Computed values

According to r2SCAN+U, Ti2VO4 (Fdd2, No. 43) has a √⟨u_a²⟩ of O at 298 K of 0.073 Å, a root-mean-square displacement of oxygen atoms along b at 298 K of 0.073 Å and a root-mean-square displacement of oxygen along the c axis at 298 K of 0.067 Å.
At the DFT-r2SCAN level, Y3AlO6 (R-3) shows a root-mean-square displacement of yttrium along the c axis at 298 K of 0.066 Å, a u_rms,⊥c(Y, 298 K) of 0.059 Å, a root-mean-square displacement of aluminum along the c axis at 298 K of 0.068 Å, a u_rms,⊥c(Al, 298 K) of 0.064 Å, a root-mean-square displacement of oxygen along the c axis at 298 K of 0.077 Å and a u_rms,⊥c(O, 298 K) of 0.072 Å.
At the r2SCAN+U level, double perovskite Ca2NiWO6 shows a √⟨u_a²⟩ of W at 298 K of 0.057 Å, a root-mean-square displacement of tungsten atoms along b at 298 K of 0.056 Å, a root-mean-square displacement of tungsten along the c axis at 298 K of 0.056 Å, a √⟨u_a²⟩ of O at 298 K of 0.079 Å, a root-mean-square displacement of oxygen atoms along b at 298 K of 0.079 Å and a root-mean-square displacement of oxygen along the c axis at 298 K of 0.080 Å.
According to DFT-r2SCAN, YRhF6 (R-3) has a root-mean-square displacement of yttrium along the c axis at 298 K of 0.088 Å, a u_rms,⊥c(Y, 298 K) of 0.099 Å, a root-mean-square displacement of rhodium along the c axis at 298 K of 0.077 Å, a u_rms,⊥c(Rh, 298 K) of 0.088 Å, a root-mean-square displacement of fluorine along the c axis at 298 K of 0.132 Å and a u_rms,⊥c(F, 298 K) of 0.131 Å.
At the r2SCAN+rVV10 level, Ba3OTe2 (Pnma, No. 62) shows a √⟨u_a²⟩ of Te at 298 K of 0.122 Å, a root-mean-square displacement of tellurium atoms along b at 298 K of 0.111 Å and a root-mean-square displacement of tellurium along the c axis at 298 K of 0.116 Å.
According to DFT-r2SCAN, NaNd(SO4)2 (P-1, No. 2) has a √⟨u_a²⟩ of Na at 298 K of 0.129 Å, a root-mean-square displacement of sodium atoms along b at 298 K of 0.130 Å, a root-mean-square displacement of sodium along the c axis at 298 K of 0.181 Å, a √⟨u_a²⟩ of Nd at 298 K of 0.070 Å, a root-mean-square displacement of neodymium atoms along b at 298 K of 0.076 Å and a root-mean-square displacement of neodymium along the c axis at 298 K of 0.083 Å.
At the DFT-r2SCAN level, AgCd2GaS4 (I-42m) shows a root-mean-square displacement of silver along the c axis at 298 K of 0.184 Å, a u_rms,⊥c(Ag, 298 K) of 0.163 Å, a root-mean-square displacement of cadmium along the c axis at 298 K of 0.133 Å, a u_rms,⊥c(Cd, 298 K) of 0.130 Å, a root-mean-square displacement of gallium along the c axis at 298 K of 0.102 Å and a u_rms,⊥c(Ga, 298 K) of 0.106 Å.
At the r2SCAN+U level, MnCrO3 (P-1) shows a √⟨u_a²⟩ of Mn at 298 K of 0.058 Å, a root-mean-square displacement of manganese atoms along b at 298 K of 0.058 Å, a root-mean-square displacement of manganese along the c axis at 298 K of 0.055 Å, a √⟨u_a²⟩ of Cr at 298 K of 0.054 Å, a root-mean-square displacement of chromium atoms along b at 298 K of 0.055 Å and a root-mean-square displacement of chromium along the c axis at 298 K of 0.055 Å.
According to r2SCAN+U, ludwigite-type Ni5SnO4(BO3)2 (Pnma, No. 62) has a √⟨u_a²⟩ of Ni at 298 K of 0.064 Å, a root-mean-square displacement of nickel atoms along b at 298 K of 0.067 Å, a root-mean-square displacement of nickel along the c axis at 298 K of 0.063 Å, a √⟨u_a²⟩ of Sn at 298 K of 0.052 Å, a root-mean-square displacement of tin atoms along b at 298 K of 0.055 Å and a root-mean-square displacement of tin along the c axis at 298 K of 0.059 Å.
At the DFT-r2SCAN level, Sc4TiN4 (I4/m) shows a root-mean-square displacement of scandium along the c axis at 298 K of 0.057 Å, a u_rms,⊥c(Sc, 298 K) of 0.056 Å, a root-mean-square displacement of titanium along the c axis at 298 K of 0.064 Å, a u_rms,⊥c(Ti, 298 K) of 0.060 Å, a root-mean-square displacement of nitrogen along the c axis at 298 K of 0.065 Å and a u_rms,⊥c(N, 298 K) of 0.064 Å.
At the r2SCAN+U level, Na2NiF5 (C2/c, No. 15) shows a √⟨u_a²⟩ of F at 298 K of 0.147 Å, a root-mean-square displacement of fluorine atoms along b at 298 K of 0.141 Å and a root-mean-square displacement of fluorine along the c axis at 298 K of 0.146 Å.
According to DFT-r2SCAN, Hf2FeNiBi2 (I-42d, No. 122) has a root-mean-square displacement of bismuth along the c axis at 298 K of 0.065 Å and a u_rms,⊥c(Bi, 298 K) of 0.065 Å.
At the DFT-r2SCAN level, RuIrF6 (R-3) shows a root-mean-square displacement of ruthenium along the c axis at 298 K of 0.073 Å, a u_rms,⊥c(Ru, 298 K) of 0.072 Å, a root-mean-square displacement of iridium along the c axis at 298 K of 0.071 Å, a u_rms,⊥c(Ir, 298 K) of 0.072 Å, a root-mean-square displacement of fluorine along the c axis at 298 K of 0.112 Å and a u_rms,⊥c(F, 298 K) of 0.099 Å.
According to r2SCAN+rVV10, CsLiCl2 (C2/c, No. 15) has a √⟨u_a²⟩ of Cs at 298 K of 0.177 Å, a root-mean-square displacement of cesium atoms along b at 298 K of 0.176 Å, a root-mean-square displacement of cesium along the c axis at 298 K of 0.158 Å, a √⟨u_a²⟩ of Li at 298 K of 0.162 Å, a root-mean-square displacement of lithium atoms along b at 298 K of 0.173 Å and a root-mean-square displacement of lithium along the c axis at 298 K of 0.149 Å.
According to r2SCAN+U, SrNiSi2O6 (C2/c) has a √⟨u_a²⟩ of Sr at 298 K of 0.100 Å, a root-mean-square displacement of strontium atoms along b at 298 K of 0.069 Å, a root-mean-square displacement of strontium along the c axis at 298 K of 0.082 Å, a √⟨u_a²⟩ of Ni at 298 K of 0.071 Å, a root-mean-square displacement of nickel atoms along b at 298 K of 0.070 Å and a root-mean-square displacement of nickel along the c axis at 298 K of 0.065 Å.
According to r2SCAN+U, CuMn2(PO4)3 (P-1, No. 2) has a √⟨u_a²⟩ of Cu at 298 K of 0.072 Å, a root-mean-square displacement of copper atoms along b at 298 K of 0.113 Å, a root-mean-square displacement of copper along the c axis at 298 K of 0.094 Å, a √⟨u_a²⟩ of Mn at 298 K of 0.065 Å, a root-mean-square displacement of manganese atoms along b at 298 K of 0.071 Å and a root-mean-square displacement of manganese along the c axis at 298 K of 0.070 Å.
According to r2SCAN+U, Mg14CoFeO16 (P4/mmm) has a root-mean-square displacement of magnesium along the c axis at 298 K of 0.064 Å, a u_rms,⊥c(Mg, 298 K) of 0.064 Å, a root-mean-square displacement of cobalt along the c axis at 298 K of 0.058 Å, a u_rms,⊥c(Co, 298 K) of 0.061 Å, a root-mean-square displacement of iron along the c axis at 298 K of 0.064 Å and a u_rms,⊥c(Fe, 298 K) of 0.060 Å.
According to DFT-r2SCAN, BaSr3O4 (Cmmm, No. 65) has a √⟨u_a²⟩ of O at 298 K of 0.095 Å, a root-mean-square displacement of oxygen atoms along b at 298 K of 0.097 Å and a root-mean-square displacement of oxygen along the c axis at 298 K of 0.095 Å.
According to DFT-r2SCAN, α-BP3N6 has a √⟨u_a²⟩ of B at 298 K of 0.057 Å, a root-mean-square displacement of boron atoms along b at 298 K of 0.056 Å, a root-mean-square displacement of boron along the c axis at 298 K of 0.057 Å, a √⟨u_a²⟩ of P at 298 K of 0.047 Å, a root-mean-square displacement of phosphorus atoms along b at 298 K of 0.047 Å and a root-mean-square displacement of phosphorus along the c axis at 298 K of 0.052 Å.
According to DFT-r2SCAN, Ba2ZnS2F2 (P-4m2, No. 115) has a root-mean-square displacement of barium along the c axis at 298 K of 0.101 Å, a u_rms,⊥c(Ba, 298 K) of 0.089 Å, a root-mean-square displacement of zinc along the c axis at 298 K of 0.093 Å, a u_rms,⊥c(Zn, 298 K) of 0.108 Å, a root-mean-square displacement of sulfur along the c axis at 298 K of 0.102 Å and a u_rms,⊥c(S, 298 K) of 0.097 Å.
At the r2SCAN+U level, BaNi2Sn2O7 (I4/mmm, No. 139) shows a root-mean-square displacement of oxygen along the c axis at 298 K of 0.078 Å and a u_rms,⊥c(O, 298 K) of 0.079 Å.
According to r2SCAN+rVV10, Na3ErCl6 (P21/c, No. 14) has a √⟨u_a²⟩ of Cl at 298 K of 0.162 Å, a root-mean-square displacement of chlorine atoms along b at 298 K of 0.153 Å and a root-mean-square displacement of chlorine along the c axis at 298 K of 0.171 Å.
At the r2SCAN+rVV10 level, tetragonal BiOBr (P4/nmm) shows a root-mean-square displacement of bismuth along the c axis at 298 K of 0.102 Å, a u_rms,⊥c(Bi, 298 K) of 0.089 Å, a root-mean-square displacement of oxygen along the c axis at 298 K of 0.104 Å, a u_rms,⊥c(O, 298 K) of 0.083 Å, a root-mean-square displacement of bromine along the c axis at 298 K of 0.109 Å and a u_rms,⊥c(Br, 298 K) of 0.109 Å.
At the DFT-r2SCAN level, orthorhombic La2TiO5 shows a √⟨u_a²⟩ of O at 298 K of 0.092 Å, a root-mean-square displacement of oxygen atoms along b at 298 K of 0.081 Å and a root-mean-square displacement of oxygen along the c axis at 298 K of 0.103 Å.
According to DFT-r2SCAN, BaMg4Ge3 (P4/mmm, No. 123) has a root-mean-square displacement of barium along the c axis at 298 K of 0.103 Å, a u_rms,⊥c(Ba, 298 K) of 0.093 Å, a root-mean-square displacement of magnesium along the c axis at 298 K of 0.098 Å, a u_rms,⊥c(Mg, 298 K) of 0.101 Å, a root-mean-square displacement of germanium along the c axis at 298 K of 0.085 Å and a u_rms,⊥c(Ge, 298 K) of 0.090 Å.
According to DFT-r2SCAN, Li4Ta3NbO12 (R3, No. 146) has a root-mean-square displacement of oxygen along the c axis at 298 K of 0.079 Å and a u_rms,⊥c(O, 298 K) of 0.076 Å.
According to DFT-r2SCAN, Sr2Bi2O5 (P21/c, No. 14) has a √⟨u_a²⟩ of Sr at 298 K of 0.107 Å, a root-mean-square displacement of strontium atoms along b at 298 K of 0.088 Å, a root-mean-square displacement of strontium along the c axis at 298 K of 0.104 Å, a √⟨u_a²⟩ of Bi at 298 K of 0.089 Å, a root-mean-square displacement of bismuth atoms along b at 298 K of 0.087 Å and a root-mean-square displacement of bismuth along the c axis at 298 K of 0.089 Å.
At the DFT-r2SCAN level, Ca2TiSnSi2O10 (P-1, No. 2) shows a √⟨u_a²⟩ of Ca at 298 K of 0.091 Å, a root-mean-square displacement of calcium atoms along b at 298 K of 0.082 Å, a root-mean-square displacement of calcium along the c axis at 298 K of 0.174 Å, a √⟨u_a²⟩ of Ti at 298 K of 0.069 Å, a root-mean-square displacement of titanium atoms along b at 298 K of 0.065 Å and a root-mean-square displacement of titanium along the c axis at 298 K of 0.059 Å.
According to DFT-r2SCAN, monazite-type CaSO4 (P21/c, No. 14) has a √⟨u_a²⟩ of Ca at 298 K of 0.094 Å, a root-mean-square displacement of calcium atoms along b at 298 K of 0.090 Å, a root-mean-square displacement of calcium along the c axis at 298 K of 0.093 Å, a √⟨u_a²⟩ of S at 298 K of 0.075 Å, a root-mean-square displacement of sulfur atoms along b at 298 K of 0.077 Å and a root-mean-square displacement of sulfur along the c axis at 298 K of 0.077 Å.
At the DFT-r2SCAN level, CuGaSeS (I212121, No. 24) shows a √⟨u_a²⟩ of Cu at 298 K of 0.125 Å, a root-mean-square displacement of copper atoms along b at 298 K of 0.119 Å, a root-mean-square displacement of copper along the c axis at 298 K of 0.122 Å, a √⟨u_a²⟩ of Ga at 298 K of 0.094 Å, a root-mean-square displacement of gallium atoms along b at 298 K of 0.096 Å and a root-mean-square displacement of gallium along the c axis at 298 K of 0.093 Å.
At the DFT-r2SCAN level, YCuSeS (P3m1, No. 156) shows a root-mean-square displacement of yttrium along the c axis at 298 K of 0.104 Å, a u_rms,⊥c(Y, 298 K) of 0.085 Å, a root-mean-square displacement of copper along the c axis at 298 K of 0.108 Å, a u_rms,⊥c(Cu, 298 K) of 0.129 Å, a root-mean-square displacement of selenium along the c axis at 298 K of 0.091 Å and a u_rms,⊥c(Se, 298 K) of 0.086 Å.
According to DFT-r2SCAN, BiScO3 (R3c, No. 161) has a root-mean-square displacement of bismuth along the c axis at 298 K of 0.079 Å, a u_rms,⊥c(Bi, 298 K) of 0.089 Å, a root-mean-square displacement of scandium along the c axis at 298 K of 0.076 Å, a u_rms,⊥c(Sc, 298 K) of 0.072 Å, a root-mean-square displacement of oxygen along the c axis at 298 K of 0.091 Å and a u_rms,⊥c(O, 298 K) of 0.093 Å.